First-principles data

We ran DFT (r2SCAN) on an O vacancy near the interface of HfSiO4 on Si(001) (7.1 Å into the amorphous HfSiO4 from interface 1, the upper (001) face of Si against HfSiO4, at a site bonded to 2 Hf + 1 Si) (remark: one site in one model; a nearby site is lower; a lower state of another sort isn't counted; not converged with the cell's size; a lower structure may be missing; the same calculation in HSE06 missed its lab check) and found that its Et − Ev (+2/0), Si is 0.74 eV. When C on Si's site with added H near the interface of HfO2 on Si(001) (3.2 Å into the Si from interface 1, the upper (001) face of Si against HfO2) is calculated with DFT (r2SCAN) (remark: one site in one model; one charge is only metastable; the passivant doesn't stay bonded at the defect; its depth differs with its charge; the same calculation in HSE06 missed its lab check), the Et − Ev (+1/0), Si is 1.12 eV and the Et − Ev (+1/-1), Si is 0.78 eV. We ran DFT (r2SCAN) on P on Si's site near the interface of SiO2 on Si(001) (model 3) (0.3 Å into the Si from interface 1) (remark: one site in one model; the same calculation in HSE06 missed its lab check) and found that its Et − Ev (+1/0), Si is 0.75 eV. We ran hybrid DFT (HSE06) on a Si vacancy near the Si3N4/Si(111) interface (Si side of interface 1, 3.7 Å in, site bound to 4 Si) (remark: one site in one model; a metastable level; the defect moves or rebonds away from this site; this method missed its lab check) and found that its Et − Ev (+2/+1), Si is 0.17 eV, its thermodynamic transition level (+2/+1), energy below the conduction band minimum of Si is 0.96 eV, its (+2/+1) charge transition level above the a-Si3N4 VBM is 1.64 eV and its EC − Et (+2/+1, a-Si3N4) is 2.81 eV.